DFT results

In₅AlP₅Sb in P3m1, No. 156, point defect In_P⁰ (site 2 of 5), 48-atom host supercell, chemical potentials taken from the elemental phases / SevenNet-l3i5 (machine-learned potential) / formation energy: 2.01 eV